According to PBE+D3(BJ), a 2D sheet of Sb2SeTe2 (R3m) (1 layer thick) has a mean electron mass of 0.11 m_e. At the PBE level, the (010) surface of In2GaPSb2 (Imm2) (6.7 Å film) shows a calculated band gap of 0.00 eV. According to PBE, FeCuCo2Mn2Ni2 (P4mm) (remark: doubtful) has a density of states within about 0.4 eV of the Fermi level of 0.818 states/eV per atom and a spin polarisation near the Fermi level of -4.27 %. At the RPBE level, the titanium cobalt silicide TiCoSi (Pnma) shows a density of states within about 0.4 eV of the Fermi level of 0.781 states/eV per atom.